Calculated properties

With rev-vdW-DF2//r2SCAN+rVV10, we obtain for the ligand transfer F* + Si(CH3)3(NMe2) → NMe2* + SiF(CH3)3, which hands NMe2 to a top Ga atom (originally bonded to 3 F and 2 O) on fluorinated β-Ga2O3(010), with 11.6 F per nm² (1.37 nm² cell) (remark: not checked against measurements; includes a rearrangement after desorption; the surface is metastable, as it has a lower form) a desorption energy of the gaseous product of -0.61 eV.
With r2SCAN+rVV10, we obtain for the etch step (*O)3Si(OSi(CH3)3) + HF(g) + NH3(g) → (*O)2SiF(OSi(CH3)3) + *OH + NH3(g) (HF breaking the Si-O back bond, with NH3 as the proton's relay) on TMS-functionalized amorphous SiO2 with 2.1 O-TMS groups/nm² and 2.1 OH groups/nm² (initial d(Si-O) = 1.59, 1.61, 1.65, 1.65 Å at the reacting Si, 1.61 Å bond broken, cell area 1.45 nm²) (remark: not checked against measurements; a better way to the gas may need less; one patch of a glass that a learned potential made; one site of one small amorphous model) a desorption energy of the gaseous product of 0.65 eV.